First-principles data

Within r2SCAN+rVV10, Ru2BrCl5 in Pmmn is found to have a Ru-4d N(EF) per eV per Ru atom of 1.42, a Br-4p N(EF) per eV per Br atom of 0.38 and a Cl-3p N(EF) per eV per Cl atom of 0.27.